Calculated properties

| compound | symmetry | case | method | result |
|---|---|---|---|---|
| Ga2Cs2As2O | C2/m, monoclinic | +6.75% [100]/[010] shear strain | SevenNet-l3i5 (machine-learned potential) | lowest optical phonon frequency at Γ (imaginary shown as negative) 41.75 1/cm |
| Hg5BeSe4Te2 | P3m1, trigonal | - | DFT-PBEsol | lowest optical phonon frequency at Γ (imaginary shown as negative) 14.12 1/cm |
| HgRb4P2 | R-3m, rhombohedral | - | DFT-PBEsol | lowest optical phonon frequency at Γ (imaginary shown as negative) 38.90 1/cm |
| Cd2SnNa2Te4 | C2/m, monoclinic | - | DFT-PBEsol | lowest optical phonon frequency at Γ (imaginary shown as negative) 27.66 1/cm |
| GaIn3P3As | Cm, monoclinic | under biaxial strain of -1.2% in the (001) plane | hybrid DFT (HSE06) | lowest optical phonon frequency at Γ (imaginary shown as negative) 51.44 1/cm |
| HgZrTe2 | R-3m, rhombohedral | - | DFT-PBEsol | lowest optical phonon frequency at Γ (imaginary shown as negative) 34.14 1/cm |
| CSe2 (carbon diselenide) | C2/c, monoclinic | - | r2SCAN+D3(BJ) | lowest optical phonon frequency at Γ (imaginary shown as negative) 38.40 1/cm |
| AlGa5As2Sb4 | P3m1, trigonal | - | DFT (r2SCAN) | lowest optical phonon frequency at Γ (imaginary shown as negative) 32.66 1/cm |
| K3HF2 | P-3m1, trigonal | - | DFT-PBEsol | lowest optical phonon frequency at Γ (imaginary shown as negative) 81.24 1/cm |
| Ba2SeH2 | I4/mmm, tetragonal | under biaxial strain of -0.5% in the (100) plane | DFT-PBEsol | lowest optical phonon frequency at Γ (imaginary shown as negative) 73.90 1/cm |
| AgCsO2 | C2/c, monoclinic | - | HSEsol+SOC | lowest optical phonon frequency at Γ (imaginary shown as negative) 52.02 1/cm |
| Na2Rb4AsP | P-6m2, hexagonal | same cell size and shape as K4Na2AsP | PET-OMat-S+D3(BJ) (machine-learned potential) | lowest optical phonon frequency at Γ (imaginary shown as negative) 54.06 1/cm |
| AlNaS2 | C2/c, monoclinic | - | DFT-PBEsol | lowest optical phonon frequency at Γ (imaginary shown as negative) 94.85 1/cm; ⟨ε_∞⟩ 4.286; polarization-averaged long-wavelength refractive index 2.070 |
| WSTe | R3m | +2% biaxial strain in the (0001) plane | BEEF-vdW | lowest optical phonon frequency at Γ (imaginary shown as negative) 12.62 1/cm |
| NbSiP | P4/nmm, tetragonal | +4.5% [001]/[110] shear strain | PET-OMAD-S (machine-learned potential) | lowest optical phonon frequency at Γ (imaginary shown as negative) 144.2 1/cm |
| Zr3SeTe5 | P3m1, trigonal | - | rVV10 | lowest optical phonon frequency at Γ (imaginary shown as negative) 20.75 1/cm |
| Ag4SiGeSe6 | Cm, monoclinic | - | DFT (r2SCAN) | lowest optical phonon frequency at Γ (imaginary shown as negative) 14.37 1/cm |
| LaAu2Ge2 | I4/mmm | - | DFT-PBEsol | lowest optical phonon frequency at Γ (imaginary shown as negative) 19.77 1/cm |
| Ir4CaSrGe4 | Cmmm, orthorhombic | under biaxial strain of +1.5% in the (001) plane | HISS | lowest optical phonon frequency at Γ (imaginary shown as negative) 83.34 1/cm |
| PtWTaTi | F-43m, cubic | - | PET-MAD-S 1.6 (machine-learned potential) | lowest optical phonon frequency at Γ (imaginary shown as negative) 126.5 1/cm |
| TaGa2AsO8 | Cmmm, orthorhombic | - | SevenNet-l3i5 (machine-learned potential) | lowest optical phonon frequency at Γ (imaginary shown as negative) 72.55 1/cm |
| Zn2Cd4SeS3Te2 | C2, monoclinic | under biaxial strain of -4.5% in the (001) plane | hybrid DFT (HSE06) | lowest optical phonon frequency at Γ (imaginary shown as negative) 33.83 1/cm |
| AlTiC2 | P4/mmm, tetragonal | - | PET-OMAD-S (machine-learned potential) | lowest optical phonon frequency at Γ (imaginary shown as negative) 146.5 1/cm |
| chalcopyrite zinc tin nitride | - | under biaxial strain of +1% in the (001) plane | DFT (r2SCAN) | lowest optical phonon frequency at Γ (imaginary shown as negative) 143.4 1/cm |
| Cr3Si-type PtV3 | - | under uniaxial strain of -0.75% in the [110] direction | hybrid DFT (HSE06) | lowest optical phonon frequency at Γ (imaginary shown as negative) 117.6 1/cm |
| ZnMgLa2N | P4/mmm, tetragonal | at 1.5 GPa | DFT (LDA) | lowest optical phonon frequency at Γ (imaginary shown as negative) 45.65 1/cm |
| MgB2GeN4 | I-42m, tetragonal | under uniaxial strain of +2.4% in the [100] direction | DFT-PBEsol | lowest optical phonon frequency at Γ (imaginary shown as negative) 309.9 1/cm; ⟨ε_∞⟩ 5.421; polarization-averaged long-wavelength refractive index 2.328 |
| Pt2Nb | I4/mmm, tetragonal | - | DFT (r2SCAN) | lowest optical phonon frequency at Γ (imaginary shown as negative) 107.5 1/cm |
| ordered AlP0.875As0.125 | F-43m, cubic | - | GFN1-xTB (tight binding) | lowest optical phonon frequency at Γ (imaginary shown as negative) 78.38 1/cm |
| In4NAs2Bi | I-4, tetragonal | - | SevenNet-l3i5 (machine-learned potential) | lowest optical phonon frequency at Γ (imaginary shown as negative) 43.80 1/cm |
| Si (silicon) | Ia-3, cubic | - | MACE-MPA-0 (machine-learned potential) | lowest optical phonon frequency at Γ (imaginary shown as negative) 116.9 1/cm |
| Cu4CaSb2 | R-3m, rhombohedral | - | DFT-PBEsol | lowest optical phonon frequency at Γ (imaginary shown as negative) 29.28 1/cm |